- the reaction RhF6(g) + 3 H2O(g) → Rh(s) + 3/2 O2(g) + 6 HF(g): r²SCAN+rVV10//rev-vdW-DF2 (remark: this method missed its lab check, putting depositions too far uphill) reaction energy without zero-point or thermal corrections 0.15 eV, free energy of reaction, ΔGr, at 200 °C and a partial pressure of 1 bar for each gas -2.36 eV, free energy of reaction, ΔGr, at 300 °C and a partial pressure of 1 bar for each gas -2.84 eV, free energy of reaction, ΔGr, at 400 °C and a partial pressure of 1 bar for each gas -3.32 eV
- reaction MoH2Cp2(g) + 4 H2(g) → Mo(s) + 5 C2H4(g): RPBE//rev-vdW-DF2 (remark: this method missed its lab check, putting depositions too far uphill) reaction energy without zero-point or thermal corrections -0.99 eV, free energy of reaction, ΔGr, at 200 °C and a partial pressure of 1 bar for each gas -1.20 eV, free energy of reaction, ΔGr, at 300 °C and a partial pressure of 1 bar for each gas -1.37 eV, free energy of reaction, ΔGr, at 400 °C and a partial pressure of 1 bar for each gas -1.53 eV
- reaction Ru(dmbd)(CO)3(g) + 15 O3(g) → Ru(s) + 9 CO2(g) + 5 H2(g) + 15 O2(g), dmbd: 2,3-dimethylbutadiene: RPBE//rev-vdW-DF2 (remark: this method missed its lab check, putting depositions too far uphill) reaction energy without zero-point or thermal corrections -51.64 eV, free energy of reaction, ΔGr, at 200 °C and a partial pressure of 1 bar for each gas -60.40 eV, free energy of reaction, ΔGr, at 300 °C and a partial pressure of 1 bar for each gas -62.10 eV, free energy of reaction, ΔGr, at 400 °C and a partial pressure of 1 bar for each gas -63.77 eV
- reaction Ir(acac)3(g) + 3/2 BH3(g) → Ir(s) + 3/2 BH2OC(CH3)(CHC(CH3)(O))(g) + 3/2 Hacac(g), Hacac: acetylacetone (enol), acac: acetylacetonate: rev-vdW-DF2 (remark: this method missed its lab check, putting depositions too far uphill) reaction energy without zero-point or thermal corrections -4.00 eV, free energy of reaction, ΔGr, at 200 °C and a partial pressure of 1 bar for each gas -4.51 eV, free energy of reaction, ΔGr, at 300 °C and a partial pressure of 1 bar for each gas -4.63 eV, free energy of reaction, ΔGr, at 400 °C and a partial pressure of 1 bar for each gas -4.74 eV
- gas-to-solid reaction forming one NiSi2(s) from Ni(CH2CHCH2)2(g) and 2/3 Si3H8(g), with 3 C2H2(g) and 14/3 H2(g) as by-products: rev-vdW-DF2 (remark: this method missed its lab check, putting depositions too far uphill) reaction energy without zero-point or thermal corrections 4.66 eV, free energy of reaction, ΔGr, at 200 °C and a partial pressure of 1 bar for each gas 0.35 eV, free energy of reaction, ΔGr, at 300 °C and a partial pressure of 1 bar for each gas -0.40 eV, free energy of reaction, ΔGr, at 400 °C and a partial pressure of 1 bar for each gas -1.17 eV